First-principles data

Q: What does DD-r2SCAN give for Bi on Si's site in diamond cubic Si (space group Fd-3m) (in its lowest form at each charge)?
A: The isotropic principal value of the elastic dipole (positive if it expands the crystal) (charge 0) is 8.4 eV.